First-principles data

Crystal; Symmetry; Theory; net magnetic moment μ [μB/atom]
monoclinic Cr4HfVC4; C2/m; r²SCAN; 0.50
hexagonal Ge3Cr2As4; P6_3/mmc; GGA-PBE; 0.64